Calculated properties

Compound  System  Functional  Remark  Ionic polarization calculated from formal charges [μC/cm2]
Dy/F co-substituted rutile TiO2 (1 Ti-site Dy and 1 O-site F per 16 f.u.)  lowest-energy configuration found, relaxed to zero stress, space group Cm, parent rutile axes with a ≤ b  r2SCAN+rVV10  not checked against measurements; the rutile cell can't hold a distortion that may lower it; the cell is polar, so this may be a frozen ferroelectric's response; undoped rutile TiO2 comes out much too soft; includes local shifts around the defects  9.0
SrTiO3-based perovskite alloy with 2 Ba on the Sr sublattice and 2 Zr on the Ti sublattice per 8 formula units  a single unstressed quasirandom cell of Cc symmetry, pseudocubic lattice parameters a ≤ b ≤ c  DFT-LDA  not checked against measurements; the cell is polar, so this may be a frozen ferroelectric's response; omits the quantum motion that keeps real SrTiO3 non-polar; includes local shifts around the defects  16.7
TiO2 in the rutile structure with Ti partially replaced by Dy and Ta (1 and 1, respectively, in 16 formula units)  lowest-energy configuration found, relaxed to zero stress, space group Cm, parent rutile axes with a ≤ b  r2SCAN+rVV10  not checked against measurements; the rutile cell can't hold a distortion that may lower it; functionals disagree on how polar it is; the cell is polar, so this may be a frozen ferroelectric's response; undoped rutile TiO2 comes out much too soft; includes local shifts around the defects  8.2
Zn-alloyed rock-salt CaO containing 2 Zn in place of Ca per 16 formula units  one quasi-random cell, stress-free, space group Fmmm, pseudocubic axes a ≤ b ≤ c  DFT-LDA  not checked against measurements; functionals disagree on whether it's polar; includes local shifts around the defects  0.0
CaTiO3-based perovskite alloy with 1 Sr on the Ca sublattice and 1 Hf on the Ti sublattice per 8 formula units  one special quasirandom structure, stress-free, space group P1, pseudo-cubic axes ordered a ≤ b ≤ c  DFT-LDA  not checked against measurements; the perovskite cell's tilts and polarity may come from its cation order; the cell is polar, so this may be a frozen ferroelectric's response; includes local shifts around the defects  5.9
BaTiO3/BaZrO3 superlattice (perovskite structure, (001) orientation)  1 and 1 cation planes in turn, stress-free, space group Amm2, pseudocubic axes a ≤ b  DFT (PBEsol)  not checked against measurements; the cell is polar, so this may be a frozen ferroelectric's response; its symmetry isn't settled  19.8
SrTiO3-based perovskite alloy with 4 Bi on the Sr sublattice and 4 Sc on the Ti sublattice per 8 formula units  a single unstressed quasirandom cell of Cc symmetry, pseudocubic lattice parameters a ≤ b ≤ c  DFT-LDA  not checked against measurements; the cell is polar, so this may be a frozen ferroelectric's response; omits the quantum motion that keeps real SrTiO3 non-polar; includes local shifts around the defects  41.4
BaZrO3-based perovskite alloy with 1 La on the Ba sublattice and 1 N on the O sublattice per 8 formula units  most stable configuration found, fully relaxed, P1 symmetry, pseudocubic a ≤ b ≤ c  DFT (PBEsol)  not checked against measurements; functionals disagree on whether it's polar; the cell is polar, so this may be a frozen ferroelectric's response; includes local shifts around the defects  6.1
In-substituted rutile TiO2 with interstitial hydrogen (16-f.u. supercell, 1 In_Ti, 1 H_i)  space group P1, lowest-energy configuration sampled, fully relaxed at zero pressure, a ≤ b in the parent rutile frame  r2SCAN+rVV10  not checked against measurements; the rutile cell can't hold a distortion that may lower it; the cell is polar, so this may be a frozen ferroelectric's response; undoped rutile TiO2 comes out much too soft; includes local shifts around the defects  5.7
oxygen-deficient Ga-doped rutile TiO2 (2 Ti-site Ga and 1 O vacancy in 8 f.u.)  (101) film strained to lattice-match MoO2, minimum-energy configuration among those sampled, P1 space group, ideal rutile coordinate system  DFT-LDA  not checked against measurements; for one orientation of the dopants; the film keeps a shear from its dopants' order; undoped rutile TiO2 comes out much too soft; includes local shifts around the defects  13.8
In/F co-substituted rutile TiO2 (1 Ti-site In and 1 O-site F per 16 f.u.)  lowest-energy configuration found, relaxed to zero stress, space group Cm, parent rutile axes with a ≤ b  DFT (PBEsol)  not checked against measurements; functionals disagree on how polar it is; the cell is polar, so this may be a frozen ferroelectric's response; undoped rutile TiO2 comes out much too soft; includes local shifts around the defects  10.2
rutile TiO2 with 4 interstitial H and 1 Ti vacancy in 16 formula units  space group P1, lowest-energy configuration sampled, fully relaxed at zero pressure, a ≤ b in the parent rutile frame  DFT (PBEsol)  not checked against measurements; the rutile cell can't hold a distortion that may lower it; the cell is polar, so this may be a frozen ferroelectric's response; undoped rutile TiO2 comes out much too soft; includes local shifts around the defects  8.5
perovskite-type SrTiO3 co-doped on the Sr sublattice with 1 Bi and 1 Na per 8 formula units  most stable configuration found, fully relaxed, P1 symmetry, pseudocubic a ≤ b ≤ c  DFT (PBEsol)  not checked against measurements; functionals give different space groups; the cell is polar, so this may be a frozen ferroelectric's response; omits the quantum motion that keeps real SrTiO3 non-polar; includes local shifts around the defects  26.4
perovskite-type SrHfO3 co-doped on the Sr sublattice with 1 Bi and 1 Na per 8 formula units  most stable configuration found, fully relaxed, P1 symmetry, pseudocubic a ≤ b ≤ c  r2SCAN+rVV10  not checked against measurements; functionals give different space groups; the cell is polar, so this may be a frozen ferroelectric's response; includes local shifts around the defects  7.7
perovskite BaTiO3  (001) film clamped to the lattice of LaNiO3, space group P4mm, pseudocubic axes a ≤ b  DFT-LDA  not checked against measurements; the cell is polar, so this may be a frozen ferroelectric's response  46.4
K-site-substituted KTaO3 in the perovskite structure (4 Na per 8 f.u.)  one SQS supercell at zero stress, Pmm2 symmetry, apc ≤ bpc ≤ cpc  r2SCAN+rVV10  not checked against measurements; functionals give different space groups; the soft mode is very sensitive to the pseudopotentials; includes local shifts around the defects  0.6
CaTiO3-based perovskite alloy with 1 Zn on the Ti sublattice and 2 La on the Ca sublattice per 8 formula units  most stable configuration found, fully relaxed, P1 symmetry, pseudocubic a ≤ b ≤ c  DFT-LDA  not checked against measurements; the perovskite cell's tilts and polarity may come from its cation order; the cell is polar, so this may be a frozen ferroelectric's response; includes local shifts around the defects  4.9
perovskite compound PbTiO3  biaxially strained (110) film, ε = +2%, space group P1, pseudo-cubic frame with a ≤ b  DFT-LDA  not checked against measurements; the cell is polar, so this may be a frozen ferroelectric's response; one mode may be slightly unstable  49.6
rutile TiO2 with 2 La for Ti and 1 O vacancy in 8 formula units  lowest arrangement found, (101) film clamped to the lattice of SnO2, space group P1, the ideal rutile cell's axes  DFT (PBEsol)  not checked against measurements; the rutile cell is probably only metastable; the rutile cell is partly reconstructed; for one orientation of the dopants; the film keeps a shear from its dopants' order; undoped rutile TiO2 comes out much too soft; includes local shifts around the defects  10.6
Er/F co-substituted rutile TiO2 (1 Ti-site Er and 1 O-site F per 8 f.u.)  lowest-energy configuration found, relaxed to zero stress, space group Cm, parent rutile axes with a ≤ b  DFT-LDA  not checked against measurements; functionals disagree on how polar it is; the cell is polar, so this may be a frozen ferroelectric's response; undoped rutile TiO2 comes out much too soft; includes local shifts around the defects  9.0
oxygen-deficient Y-doped rutile TiO2 (2 Ti-site Y and 1 O vacancy in 8 f.u.)  (101) film strained to lattice-match SnO2, minimum-energy configuration among those sampled, P1 space group, ideal rutile coordinate system  DFT-LDA  not checked against measurements; the film keeps a shear from its dopants' order; undoped rutile TiO2 comes out much too soft; includes local shifts around the defects  9.3
perovskite SrTiO3 with 2 Na for Sr and 2 Nb for Ti in 8 formula units  one quasi-random cell, stress-free, space group P1, pseudocubic axes a ≤ b ≤ c  DFT (PBEsol)  not checked against measurements; functionals give different space groups; the cell is polar, so this may be a frozen ferroelectric's response; omits the quantum motion that keeps real SrTiO3 non-polar; includes local shifts around the defects  16.6
BaTiO3/CaTiO3 superlattice (perovskite structure, (111) orientation)  3/1 periodicity in cation planes, stress-free cell, space group P1, pseudocubic frame with a ≤ b ≤ c  r2SCAN+rVV10  not checked against measurements; the cell is polar, so this may be a frozen ferroelectric's response  29.8